Simulation summary

Calculations on rhombohedral In2PI (space group R3m, rhombohedral) with PBE+D3(BJ) yield a m_h* (harmonic average over directions) of 0.490 mₑ.
With BLYP+U, we obtain for orthorhombic ordered SrHf0.5Ti0.5O3 (space group Amm2, orthorhombic) ((001) plane strained biaxially by +3%) (remark: doubtful) a m_h* (harmonic average over directions) of 1.576 mₑ.